Q: What does r2SCAN on HSE06 geometries give for interstitial N in 3C-SiC [F-43m] (3C polytype, charge 0, spin 1/2, about C2v symmetry)?
A: The total spin population on the C atoms is 0.83 electrons, the total spin population on the N atoms is 0.07 electrons and the total spin population on the Si atoms is 0.10 electrons.